Simulation summary

crystal  space group  system  method  remark  result
HgZn5Si6As12  I-4  gap: own, wavelength: 800, thickness: 500  r2SCAN meta-GGA  -  computed absorption onset offset E$_{onset}$ − E$_{g}$ 0.16 eV; computed Kane energy parameter of the lowest vertical band-to-band transition 5.29 eV; index of refraction at 800 nm 3.51; Δn(800 nm) 0.027
orthorhombic LiBi$_{2}$  Pnnm, No. 58  -  r²SCAN, for the best-conducting or the mean polarisation  above a zero of ε1 at 5.17 eV that is too damped to count  first plasmon energy E$_{p}$ (best-conducting or mean polarisation) 13.30 eV
orthorhombic BeCd$_{2}$ZnAs$_{8}$(100) slab  C222, No. 21  -  r²SCAN+rVV10  -  ionization potential (IP) 5.09 eV
rhombohedral PtCu$_{6}$(10-17) slab  R-3m, No. 166  -  r2SCAN meta-GGA  -  γ$_{surf}$ 1.59 J/m²
rhombohedral ThNF  R-3m, No. 166  -  r2SCAN meta-GGA  -  bulk elastic modulus 147 GPa
monoclinic Be$_{2}$GeO$_{4}$(010) slab  Pc, No. 7  -  r2SCAN meta-GGA  -  γ$_{surf}$ 0.93 J/m²
Ba5Bi3  P63/mcm  -  r²SCAN+rVV10  -  average volume per atom 44.1 Å³ per atom
trigonal ordered InGe$_{1.5}$Si$_{0.5}$S(01-15) slab  P3m1, No. 156  -  r²SCAN+rVV10  perhaps lowered by a distortion  γ$_{surf}$ 0.86 J/m²